r²SCAN predicts that SnZn4Se5 [I4/mmm, No. 139] (on the lattice of Cd4SnSe5) has a density of states within about 0.2 eV of the Fermi level of 0.180 states/eV per atom.